r2SCAN predicts that CoB [Pnma] ((010) biaxial strain, ε = +3%) has a lowest optical phonon at the zone centre (negative if imaginary) of 173.5 cm⁻¹.
r2SCAN predicts that Ti4N3 [Cmmm] has a lowest optical phonon at the zone centre (negative if imaginary) of 220.3 cm⁻¹.
PBEsol gives MoAl3Cu2 [P4/mmm] a lowest optical phonon at the zone centre (negative if imaginary) of 80.52 cm⁻¹.
EAM (force field) gives gamma-TiAl (under +2.4% shear between [001] and [110]) a lowest optical phonon at the zone centre (negative if imaginary) of 268.6 cm⁻¹.